Computed values

crystal  case  method  remark  result
aqueous-phase hydrolysis of the Ge-Si linkage by water in the GeH2(SiH3)-SiH3 cluster representing SiGe  neat H₂O, direct path not via an adduct, 4 added explicit H₂O  ωB97M-V/SMD//B3LYP-D4  this method missed its lab check  G(reactant complex) − G(separated reactants) at 25 °C 25.0 kJ/mol; Gibbs free energy of the intermediate (bond cleaved, new group on the central atom) relative to the separated reactants at 25 °C 184.0 kJ/mol; Gibbs energy ΔG of the post-reactive complex relative to the reactants at infinite separation (25 °C) 30.8 kJ/mol
Si-N bond breaking by H2O (aqueous, Si3N4 cluster model SiF3-NHSiH3)  associative mechanism, in pure water, 6 extra water molecules treated explicitly  ωB97M-V/C-PCM//B3LYP-D4  this method missed its lab check  G(reactant complex) − G(separated reactants) at 25 °C 28.5 kJ/mol; Gibbs free energy of the first intermediate (adduct) relative to the separated reactants at 25 °C 14.9 kJ/mol; relative Gibbs energy of TS2 (hydrogen transfer, 25 °C, separated reactants as zero) 13.8 kJ/mol; G(INT2, adduct) − G(separated reactants) at 25 °C -15.7 kJ/mol; Gibbs energy ΔG of the post-reactive complex relative to the reactants at infinite separation (25 °C) -39.5 kJ/mol
aqueous reaction Si(NH2)2(OH)-NHSiH3 + HF2⁻ (Si–N scission, SiN_x cluster model)  associative attack at 1 molar etchant, with 4 more water molecules included explicitly  LC-ωPBE-D3(BJ)/SMD//B3LYP-D4  this method missed its lab check  G(reactant complex) − G(separated reactants) at 25 °C 6.3 kJ/mol; relative Gibbs energy of TS1 (Si-F formation, 25 °C, separated reactants taken as zero) 31.7 kJ/mol; Gibbs free energy of the first intermediate (adduct) relative to the separated reactants at 25 °C -32.7 kJ/mol; relative Gibbs energy of TS2 (hydrogen transfer, 25 °C, separated reactants as zero) 33.5 kJ/mol; G(INT2, adduct) − G(separated reactants) at 25 °C 30.1 kJ/mol; relative Gibbs energy of intermediate 3 (adduct, 25 °C, separated reactants = 0) 12.2 kJ/mol
HF2⁻-induced Si–H bond rupture in Si(SiH3)3-H (a molecular model of silicon) in aqueous media  1 additional explicit water molecule(s), etchant 1 mol/L, associative pathway  LC-ωPBE-D3(BJ)/SMD//B3LYP-D4  this method missed its lab check; with so few waters the separated reactants lie too high, so the etchant seems too reactive  G(reactant complex) − G(separated reactants) at 25 °C 36.3 kJ/mol; relative Gibbs energy of TS1 (Si-F formation, 25 °C, separated reactants taken as zero) 79.4 kJ/mol; Gibbs free energy change for forming the intermediate adduct from the separated reactants at 25 °C 75.5 kJ/mol; Gibbs energy ΔG of the post-reactive complex relative to the reactants at infinite separation (25 °C) -20.9 kJ/mol
Zr–O bond cleavage in Zr(OH)3-OZr(OH)3 (a cluster model of ZrO2) by HF in aqueous solution  no explicit water beyond the model, etchant concentration 1 mol·L⁻¹, initial binding of the new group at the metal  PBE0-D3(BJ)/SMD//B3LYP-D4  this method missed its lab check; includes the metal's uptake of water; the metal may hold too few waters; forms with a further bridge, which can be much lower, were left out  G(reactant complex) − G(separated reactants) at 25 °C -20.5 kJ/mol; first transition-state free energy with respect to infinitely separated reactants (zirconium–fluorine bond formation and hydrogen transfer, 25 °C) -13.7 kJ/mol; Gibbs free energy of the first intermediate (bond intact, new non-water ligand on the metal) relative to the separated reactants at 25 °C -70.8 kJ/mol; relative Gibbs energy of TS2 (hydrogen transfer, 25 °C, separated reactants as zero) -13.0 kJ/mol; Gibbs free energy of the second intermediate (bond intact, new non-water ligand on the metal) relative to the separated reactants at 25 °C -49.9 kJ/mol; Gibbs free energy of TS3 (Zr-O bond cleavage) relative to the separated reactants at 25 °C -20.4 kJ/mol
Si-N bond-breaking reaction in wet etching of silicon nitride by aqueous F⁻ (cluster model Si(NH2)3-NH2)  associative attack at 1 molar etchant, with 2 more water molecules included explicitly  DLPNO-CCSD(T)/CBS//B3LYP-D4 plus ωB97M-V/SMD solvation  this method missed its lab check  G(reactant complex) − G(separated reactants) at 25 °C 31.4 kJ/mol; relative Gibbs energy of TS1 (Si-F formation, 25 °C, separated reactants taken as zero) 68.8 kJ/mol; Gibbs free energy of the first intermediate (adduct) relative to the separated reactants at 25 °C 43.8 kJ/mol; relative Gibbs energy of TS2 (hydrogen transfer, 25 °C, separated reactants as zero) 46.8 kJ/mol; G(INT2, adduct) − G(separated reactants) at 25 °C 36.8 kJ/mol; Gibbs free energy of TS3 (Si-N bond cleavage) relative to the separated reactants at 25 °C 61.7 kJ/mol
aqueous-phase hydrolysis of the Si-Ge linkage by water in the Si(OH)2F-GeH3 cluster representing SiGe  associative mechanism, in pure water, 3 extra water molecules treated explicitly  PBE0-D3(BJ)/SMD//B3LYP-D4  this method missed its lab check  G(reactant complex) − G(separated reactants) at 25 °C 4.1 kJ/mol; free energy of activation from the separated reactants to the first transition state at 25 °C (Si–O bond formation with 2 hydrogen transfers) 57.9 kJ/mol; Gibbs free energy of the first intermediate (adduct) relative to the separated reactants at 25 °C 47.1 kJ/mol; G(TS2) − G(separated reactants) for the Si–Ge bond-breaking step at 25 °C 68.4 kJ/mol; ΔG of the second intermediate vs. separated reactants (bond broken, new group bound to the center, 25 °C) 39.9 kJ/mol; free energy of the third activated complex (H transfer) relative to the sum of the individual reactant free energies at 25 °C 42.8 kJ/mol
aqueous reaction Si(OH)3-NH2 + OH⁻ (Si–N scission, SiN_x cluster model)  associative attack at 1 molar etchant, with 6 more water molecules included explicitly  r2SCAN-D4/SMD//B3LYP-D4  this method missed its lab check  G(reactant complex) − G(separated reactants) at 25 °C -22.6 kJ/mol; free energy of activation from the separated reactants to the first transition state at 25 °C (Si–O bond formation with 2 hydrogen transfers) 23.4 kJ/mol; Gibbs free energy change for forming the intermediate adduct from the separated reactants at 25 °C -15.5 kJ/mol; G(TS2) − G(separated reactants) for the Si–N bond-breaking step at 25 °C -10.4 kJ/mol; Gibbs energy ΔG of the post-reactive complex relative to the reactants at infinite separation (25 °C) -71.1 kJ/mol
Zr-O bond breaking by aqueous H2O2 in the Zr(OSiH3)2(OH)-OSiH3 cluster model of Zr silicate without splitting the etchant's O-O bond  3 extra explicit H2O, [etchant] = 1 M, incoming ligand coordinates to the metal first  ωB97M-V/C-PCM//B3LYP-D4  this method missed its lab check; includes the metal's uptake of water; the metal may hold too few waters; forms with a further bridge, which can be much lower, were left out  G(reactant complex) − G(separated reactants) at 25 °C -43.1 kJ/mol; relative Gibbs energy of TS1 (Zr-O formation, 25 °C, separated reactants taken as zero) -2.1 kJ/mol; Gibbs free energy of the first intermediate (bond intact, new non-water ligand on the metal) relative to the separated reactants at 25 °C -33.0 kJ/mol; free energy at 25 °C of the second activated complex (2 hydrogen transfers) relative to the sum of the individual reactant free energies -11.4 kJ/mol; Gibbs free energy of the second intermediate (bond intact, new non-water ligand on the metal) relative to the separated reactants at 25 °C -35.2 kJ/mol; ΔG(TS3, 2 H transfers) vs. separated reactants at 25 °C -21.8 kJ/mol
reaction of the SiGe model cluster GeH(SiH3)(OH)-SiH3 with HF2⁻ and NH4⁺ in water that breaks the Ge–Si bond  reactants plus 3 explicit H2O, preformed etchant complex conc. 1 M, direct non-adduct route  PBE0-D3(BJ)/SMD//B3LYP-D4  this method missed its lab check  G(reactant complex) − G(separated reactants) at 25 °C 22.1 kJ/mol; free energy of activation for Ge–F bond formation with Ge–Si bond cleavage and 2 hydrogen transfers at 25 °C, measured from the isolated reactants 141.9 kJ/mol; Gibbs energy ΔG of the post-reactive complex relative to the reactants at infinite separation (25 °C) 6.7 kJ/mol
cleavage of the Si–O bond in the Hf silicate model cluster SiF3-OHf(OH)3 by aqueous HF2⁻  associative attack at 1 molar etchant, with 3 more water molecules included explicitly  LC-ωPBE-D3(BJ)/SMD//B3LYP-D4  this method missed its lab check; includes the metal's uptake of water; the metal may hold too few waters; forms with a further bridge, which can be much lower, were left out  G(reactant complex) − G(separated reactants) at 25 °C -44.9 kJ/mol; relative Gibbs energy of TS1 (Si-F formation, 25 °C, separated reactants taken as zero) -35.2 kJ/mol; Gibbs free energy of the first intermediate (adduct) relative to the separated reactants at 25 °C -68.7 kJ/mol; ΔG(separated reactants → TS2) for Si–F bond formation with transfer of H at 25 °C -23.6 kJ/mol; G(INT2, adduct) − G(separated reactants) at 25 °C -60.3 kJ/mol; ΔG(TS3, 2 H transfers) vs. separated reactants at 25 °C -37.2 kJ/mol
aqueous cleavage of the Si-H bond of Si-H at a corner of a ten-atom cage cut from silicon and capped with H, as on a (111) face (a cluster model of silicon) by NH2O⁻  associative attack at 1 molar etchant, with 3 more water molecules included explicitly  LC-ωPBE-D3(BJ)/SMD//B3LYP-D4  this method missed its lab check  G(reactant complex) − G(separated reactants) at 25 °C 23.2 kJ/mol; relative Gibbs energy of TS1 (Si-O formation, 25 °C, separated reactants taken as zero) 38.0 kJ/mol; Gibbs free energy of the first intermediate (adduct) relative to the separated reactants at 25 °C 16.9 kJ/mol; G(TS2) − G(separated reactants) for the Si–H bond-breaking step at 25 °C 112.3 kJ/mol; ΔG of the second intermediate vs. separated reactants (bond broken, new group bound to the center, 25 °C) 83.5 kJ/mol; free energy of the third activated complex (H transfer) relative to the sum of the individual reactant free energies at 25 °C 91.9 kJ/mol
aqueous cleavage of the Si-O bond of Si(OSiH3)2(O⁻)-OSiH3 (a cluster model of SiO2 in an alkali) by OH⁻  associative attack at 1 molar etchant, with 3 more water molecules included explicitly  PBE0-D3(BJ)/SMD//B3LYP-D4  this method missed its lab check; continuum solvation is poor at so high a charge  G(reactant complex) − G(separated reactants) at 25 °C 25.5 kJ/mol; first transition-state free energy with respect to infinitely separated reactants (silicon–oxygen bond formation and hydrogen transfer, 25 °C) 81.1 kJ/mol; Gibbs free energy change for forming the intermediate adduct from the separated reactants at 25 °C 39.5 kJ/mol; G(TS2) − G(separated reactants) for the Si–O bond-breaking step at 25 °C 51.0 kJ/mol; Gibbs energy ΔG of the post-reactive complex relative to the reactants at infinite separation (25 °C) -10.5 kJ/mol
Ge–Si bond oxidation by aqueous H2O2/NH3 in the GeH(SiH3)(OH)-SiH3 cluster model of SiGe  3 extra explicit H2O, preassociated etchant at 1 mol/L, multistep oxidation  PBE0-D3(BJ)/SMD//B3LYP-D4  this method missed its lab check  G(reactant complex) − G(separated reactants) at 25 °C 20.4 kJ/mol; first transition-state free energy with respect to infinitely separated reactants (silicon–oxygen bond formation and hydrogen transfer, 25 °C) 51.1 kJ/mol; Gibbs energy change on forming the intermediate (bond not yet broken) from the isolated reactants at 25 °C 38.7 kJ/mol; Gibbs energy of the second transition state relative to the separated reactants (Ge-O forms, Ge-Si breaks, O-O breaks and 2 H transfers, 25 °C) 59.0 kJ/mol; Gibbs energy ΔG of the post-reactive complex relative to the reactants at infinite separation (25 °C) -407.4 kJ/mol
oxidation of the Si-Si linkage in SiH2(SiH3)-SiH3 (a molecular model of silicon) in aqueous media with H2O2 as the oxidant  no supplementary explicit waters, 1 mol·L⁻¹ etchant, one-step oxidation pathway  ωB97M-V/SMD//B3LYP-D4  this method missed its lab check  G(reactant complex) − G(separated reactants) at 25 °C 25.9 kJ/mol; TS free energy vs. isolated reactants (2 new Si-O bonds, Si-Si and O-O cleaved) at 25 °C 158.2 kJ/mol; Gibbs energy ΔG of the post-reactive complex relative to the reactants at infinite separation (25 °C) -476.3 kJ/mol
Ge–O bond cleavage in Ge(OH)-OGeOH (a cluster model of GeO) by HF in aqueous solution  associative attack at 1 molar etchant, with 3 more water molecules included explicitly  ωB97M-V/C-PCM//B3LYP-D4  this method missed its lab check  G(reactant complex) − G(separated reactants) at 25 °C 26.0 kJ/mol; Gibbs free energy of the first intermediate (adduct) relative to the separated reactants at 25 °C -34.6 kJ/mol; free energy at 25 °C of the second activated complex (2 hydrogen transfers) relative to the sum of the individual reactant free energies -5.3 kJ/mol; G(INT2, adduct) − G(separated reactants) at 25 °C -21.0 kJ/mol; free energy of the third activated complex (H transfer) relative to the sum of the individual reactant free energies at 25 °C -17.5 kJ/mol; relative Gibbs energy of intermediate 3 (adduct, 25 °C, separated reactants = 0) -26.1 kJ/mol
the aqueous cleavage of the Si-Ge bond of Si(OH)3-GeH3 (a cluster model of SiGe) by acid hydrolysis with H3O⁺  3 further explicit waters, etchant at 1 mol/L, associative path  r2SCAN-D4/SMD//B3LYP-D4  this method missed its lab check; probably too high, as the hydronium must stay beside the bond  G(reactant complex) − G(separated reactants) at 25 °C 23.1 kJ/mol; relative Gibbs energy of TS1 (Si-O formation, 25 °C, separated reactants taken as zero) 80.8 kJ/mol; Gibbs free energy of the first intermediate (adduct) relative to the separated reactants at 25 °C 78.3 kJ/mol; ΔG‡ of the second TS (Si–Ge scission with H transfer, 25 °C) measured from the separated reactants 117.4 kJ/mol; ΔG of the second intermediate vs. separated reactants (bond broken, new group bound to the center, 25 °C) 97.3 kJ/mol; Gibbs energy ΔG of the post-reactive complex relative to the reactants at infinite separation (25 °C) -51.7 kJ/mol
HF2⁻-induced splitting of the Zr–O bond in a water-solvated zirconium silicate cluster (ZrF3-OSi(OH)3)  3 extra explicit H2O, [etchant] = 1 M, incoming ligand coordinates to the metal first  ωB97M-V/C-PCM//B3LYP-D4  this method missed its lab check; includes the metal's uptake of water; the metal may hold too few waters; forms with a further bridge, which can be much lower, were left out  G(reactant complex) − G(separated reactants) at 25 °C -128.5 kJ/mol; first transition-state free energy with respect to infinitely separated reactants (zirconium–fluorine bond formation and hydrogen transfer, 25 °C) -97.5 kJ/mol; Gibbs free energy of the first intermediate (bond intact, new non-water ligand on the metal) relative to the separated reactants at 25 °C -147.6 kJ/mol; ΔG(separated reactants → TS2) for Zr–F bond formation with transfer of H at 25 °C -109.3 kJ/mol; Gibbs free energy of the second intermediate (bond intact, new non-water ligand on the metal) relative to the separated reactants at 25 °C -151.9 kJ/mol; Gibbs free energy of the third intermediate (bond intact, new non-water ligand on the metal) relative to the separated reactants at 25 °C -162.5 kJ/mol
aqueous cleavage of the Ge-O bond of Ge(GeH3)(OH)2-OGeH3 (a cluster model of germanium's native oxide) by acid hydrolysis with H3O⁺  associative attack at 1 molar etchant, with 3 more water molecules included explicitly  r2SCAN-D4/SMD//B3LYP-D4  this method missed its lab check; probably too high, as the hydronium must stay beside the bond  G(reactant complex) − G(separated reactants) at 25 °C 9.8 kJ/mol; first transition-state free energy with respect to infinitely separated reactants (germanium–oxygen bond formation and hydrogen transfer, 25 °C) 34.1 kJ/mol; Gibbs free energy change for forming the intermediate adduct from the separated reactants at 25 °C 38.8 kJ/mol; ΔG‡ of the second TS (Ge–O scission with H transfer, 25 °C) measured from the separated reactants 36.8 kJ/mol; Gibbs energy ΔG of the post-reactive complex relative to the reactants at infinite separation (25 °C) 24.5 kJ/mol
aqueous cleavage of the Si-O bond of Si(OH)F2-OH by HF2⁻ with NH4⁺  1 M pre-complexed etchant, +3 explicit H2O, associative route  ωB97M-V/SMD//B3LYP-D4  this method missed its lab check  G(reactant complex) − G(separated reactants) at 25 °C 11.9 kJ/mol; first transition-state free energy with respect to infinitely separated reactants (silicon–fluorine bond formation and hydrogen transfer, 25 °C) 25.8 kJ/mol; Gibbs free energy of the first intermediate (adduct) relative to the separated reactants at 25 °C -6.6 kJ/mol; G(INT2, adduct) − G(separated reactants) at 25 °C 11.5 kJ/mol; Gibbs free energy of TS3 (Si-O bond cleavage) relative to the separated reactants at 25 °C 26.7 kJ/mol; Gibbs energy ΔG of the post-reactive complex relative to the reactants at infinite separation (25 °C) -22.4 kJ/mol
cleavage of the Si–O bond in Si(CH3)(OH)2-OSiH3, a molecular model of low-k organosilicate glass, by aqueous HF  1 M etchant, no further explicit water, associative path  DLPNO-CCSD(T)/CBS//B3LYP-D4 plus ωB97M-V/SMD solvation  this method missed its lab check  G(reactant complex) − G(separated reactants) at 25 °C 6.4 kJ/mol; first transition-state free energy with respect to infinitely separated reactants (silicon–fluorine bond formation and hydrogen transfer, 25 °C) 108.1 kJ/mol; Gibbs free energy change for forming the intermediate adduct from the separated reactants at 25 °C 57.0 kJ/mol; ΔG‡ of the second TS (Si–O scission with H transfer, 25 °C) measured from the separated reactants 104.1 kJ/mol; Gibbs energy ΔG of the post-reactive complex relative to the reactants at infinite separation (25 °C) -8.5 kJ/mol
the aqueous cleavage of the Si-O bond of SiF3-OSiH3 (a cluster model of SiO2) by F⁻  no further explicit waters, etchant at 1 mol/L, associative path  ωB97M-V/SMD//B3LYP-D4  this method missed its lab check; with so few waters the separated reactants lie too high, so the etchant seems too reactive  G(reactant complex) − G(separated reactants) at 25 °C 16.3 kJ/mol; Gibbs free energy change for forming the intermediate adduct from the separated reactants at 25 °C -114.6 kJ/mol; Gibbs energy ΔG of the post-reactive complex relative to the reactants at infinite separation (25 °C) 33.0 kJ/mol
the aqueous cleavage of the Si-O bond of Si(OSiH3)F2-OSiH3 (a cluster model of SiO2) by H3PO4  1 further explicit water, etchant at 1 mol/L, associative path  ωB97M-V/SMD//B3LYP-D4  this method missed its lab check  G(reactant complex) − G(separated reactants) at 25 °C 25.6 kJ/mol; relative Gibbs energy of TS1 (Si-O formation, 25 °C, separated reactants taken as zero) 36.2 kJ/mol; Gibbs free energy change for forming the intermediate adduct from the separated reactants at 25 °C 33.5 kJ/mol; ΔG‡ of the second TS (Si–O scission with H transfer, 25 °C) measured from the separated reactants 55.6 kJ/mol; Gibbs energy ΔG of the post-reactive complex relative to the reactants at infinite separation (25 °C) 37.3 kJ/mol
reaction of the SiCN model cluster Si(CH3)3-NHSiH3 with OH⁻ and N(CH3)4⁺ in water that breaks the Si–N bond  1 M pre-complexed etchant, +3 explicit H2O, associative route  LC-ωPBE-D3(BJ)/SMD//B3LYP-D4  this method missed its lab check  G(reactant complex) − G(separated reactants) at 25 °C 24.8 kJ/mol; relative Gibbs energy of TS1 (Si-O formation, 25 °C, separated reactants taken as zero) 81.4 kJ/mol; Gibbs free energy change for forming the intermediate adduct from the separated reactants at 25 °C 80.0 kJ/mol; ΔG‡ of the second TS (Si–N scission with H transfer, 25 °C) measured from the separated reactants 97.0 kJ/mol; Gibbs energy ΔG of the post-reactive complex relative to the reactants at infinite separation (25 °C) -13.0 kJ/mol
Ge-H scission by NH2O⁻ (aq., Ge(SiH3)3-H cluster for SiGe)  associative attack at 1 molar etchant, with 3 more water molecules included explicitly  r2SCAN-D4/SMD//B3LYP-D4  this method missed its lab check  G(reactant complex) − G(separated reactants) at 25 °C 27.9 kJ/mol; relative Gibbs energy of TS1 (Ge-O formation, 25 °C, separated reactants taken as zero) 90.3 kJ/mol; Gibbs free energy change for forming the intermediate adduct from the separated reactants at 25 °C 79.8 kJ/mol; free energy of the second transition state (Ge–H bond breaking and hydrogen transfer) with respect to the isolated reactants at 25 °C 115.8 kJ/mol; Gibbs energy ΔG of the post-reactive complex relative to the reactants at infinite separation (25 °C) 40.9 kJ/mol
the aqueous cleavage of the Ge-O bond of Ge(OH)3-OH by acid hydrolysis with H3O⁺  3 further explicit waters, etchant at 1 mol/L, associative path  ωB97M-V/C-PCM//B3LYP-D4  this method missed its lab check; probably too high, as the hydronium must stay beside the bond  G(reactant complex) − G(separated reactants) at 25 °C 28.8 kJ/mol; first transition-state free energy with respect to infinitely separated reactants (germanium–oxygen bond formation and hydrogen transfer, 25 °C) 44.7 kJ/mol; Gibbs free energy change for forming the intermediate adduct from the separated reactants at 25 °C 46.6 kJ/mol; ΔG‡ of the second TS (Ge–O scission with H transfer, 25 °C) measured from the separated reactants 45.5 kJ/mol; Gibbs energy ΔG of the post-reactive complex relative to the reactants at infinite separation (25 °C) 26.9 kJ/mol
Si-O bond breaking by OH⁻ in the water-solvated Si(CH3)(OH)2-OSiH3 cluster model of a low-permittivity organosilicate  1 additional explicit water molecule(s), etchant 1 mol/L, associative pathway  ωB97M-V/SMD//B3LYP-D4  this method missed its lab check; with so few waters the separated reactants lie too high, so the etchant seems too reactive  G(reactant complex) − G(separated reactants) at 25 °C -24.1 kJ/mol; first transition-state free energy with respect to infinitely separated reactants (silicon–oxygen bond formation and hydrogen transfer, 25 °C) 28.7 kJ/mol; Gibbs free energy change for forming the intermediate adduct from the separated reactants at 25 °C 1.1 kJ/mol; G(TS2) − G(separated reactants) for the Si–O bond-breaking step at 25 °C 6.0 kJ/mol; Gibbs energy ΔG of the post-reactive complex relative to the reactants at infinite separation (25 °C) -26.6 kJ/mol
Ge–O bond cleavage in Ge(OGeH3)2(OH)-OGeH3 (a cluster model of GeO2) by HF in aqueous solution  associative attack at 1 molar etchant, with 3 more water molecules included explicitly  ωB97M-V/SMD//B3LYP-D4  this method missed its lab check  G(reactant complex) − G(separated reactants) at 25 °C 14.8 kJ/mol; relative Gibbs energy of TS1 (Ge-F formation, 25 °C, separated reactants taken as zero) 45.7 kJ/mol; Gibbs free energy of the first intermediate (adduct) relative to the separated reactants at 25 °C 24.6 kJ/mol; relative Gibbs energy of TS2 (hydrogen transfer, 25 °C, separated reactants as zero) 28.5 kJ/mol; G(INT2, adduct) − G(separated reactants) at 25 °C 7.7 kJ/mol; relative Gibbs energy of intermediate 3 (adduct, 25 °C, separated reactants = 0) 10.5 kJ/mol
the aqueous cleavage of the Hf-N bond of HfF3-NHHf(OH)3 (a cluster model of the oxidised surface of a nitride of Hf) by H3PO4  3 further explicit waters, etchant at 1 mol/L, a path on which the metal first binds the new group  LC-ωPBE-D3(BJ)/SMD//B3LYP-D4  this method missed its lab check; includes the metal's uptake of water; the metal may hold too few waters; forms with a further bridge, which can be much lower, were left out  G(reactant complex) − G(separated reactants) at 25 °C -190.7 kJ/mol; relative Gibbs energy of TS1 (Hf-O formation, 25 °C, separated reactants taken as zero) -171.6 kJ/mol; Gibbs free energy of the intermediate (bond intact, new non-water ligand on the metal) relative to the separated reactants at 25 °C -244.5 kJ/mol; G(TS2) − G(separated reactants) for the Hf–N bond-breaking step at 25 °C -172.3 kJ/mol; Gibbs energy ΔG of the post-reactive complex relative to the reactants at infinite separation (25 °C) -289.5 kJ/mol
HF-induced Si–H bond breaking in the silicon model cluster SiH(SiH3)2–H in water  +1 explicit H2O, [etchant] = 1 M, direct attack, no adduct formed  ωB97M-V/C-PCM//B3LYP-D4  this method missed its lab check  G(reactant complex) − G(separated reactants) at 25 °C 33.5 kJ/mol; relative Gibbs free energy of the TS for Si–F formation, Si–H cleavage and H transfer at 25 °C (separated reactants = 0) 163.9 kJ/mol; Gibbs energy ΔG of the post-reactive complex relative to the reactants at infinite separation (25 °C) -38.8 kJ/mol
H3O⁺-assisted hydrolysis of Ga(OH)2(H2O)–NH2 (a cluster mimicking GaN) at the Ga–N bond in water  hydrolysis reaction, 3 additional explicit waters, etchant concentration 1 mol/L  r2SCAN-D4/SMD//B3LYP-D4  this method missed its lab check; includes the metal's uptake of water; the metal may hold too few waters  G(reactant complex) − G(separated reactants) at 25 °C -15.8 kJ/mol
aqueous Si-C bond cleavage of SiF3-CH=CH2 by HF2⁻ (cluster model of an as-deposited or plasma-treated low-k film)  associative attack at 1 molar etchant, with 3 more water molecules included explicitly  ωB97M-V/SMD//B3LYP-D4  this method missed its lab check  G(reactant complex) − G(separated reactants) at 25 °C 25.1 kJ/mol; Gibbs free energy of the first intermediate (adduct) relative to the separated reactants at 25 °C -8.5 kJ/mol; ΔG(separated reactants → TS2) for Si–F bond formation with transfer of H at 25 °C 19.1 kJ/mol; G(INT2, adduct) − G(separated reactants) at 25 °C 9.9 kJ/mol; free-energy level of the third transition state relative to the separated reactants, Si-C bond scission with H transfer, 25 °C 75.7 kJ/mol; Gibbs energy ΔG of the post-reactive complex relative to the reactants at infinite separation (25 °C) -134.5 kJ/mol